DFT results

MgNi3Si2 (P6/mmm) was studied in DFT-r2SCAN, where its stiffness coefficient c11 equals 234 GPa, its stiffness coefficient c12 equals 89.7 GPa, its stiffness coefficient c13 equals 118 GPa, its stiffness coefficient c33 equals 356 GPa and its stiffness coefficient c44 equals 90.0 GPa.
Within r2SCAN+rVV10, C4H5IN4O2 (P-1) is found to have a stiffness coefficient c11 of 14.3 GPa, a stiffness coefficient c12 of 8.8 GPa, a stiffness coefficient c13 of 11.4 GPa, a stiffness coefficient c22 of 53.0 GPa, a stiffness coefficient c23 of 7.4 GPa and a stiffness coefficient c33 of 30.2 GPa.